At the GGA-PBEsol level, Sc3ZnC in P63/m (remark: without LO-TO splitting) shows a top optical phonon of 679 cm-1.

According to MACE-MPA-0 (machine-learned potential), VIrGa in I4mm (remark: without LO-TO splitting) has a top optical phonon of 245 cm-1.

At the PET-OMat-S (machine-learned potential) level, Pt in R-3m (remark: without LO-TO splitting) shows a top optical phonon of 160 cm-1.

At the GGA-PBEsol level, ScIn2AuO6 in P-1 (remark: without LO-TO splitting) shows a top optical phonon of 644 cm-1.